PdHg (P213): calculated and measured properties

### Lattice constant a
| source | value | notes |
|---|---|---|
| r²SCAN | 5.253 Å | calculated |
| GGA-PBE | 5.316 Å | calculated |
| measured | 5.22 Å | FeSi type (B20) |